First-principles data

We ran SevenNet-l3i5+D3(BJ) (machine-learned potential) on HfZrSe4 in Pmmn and found that its formation energy is -1.10 eV per atom.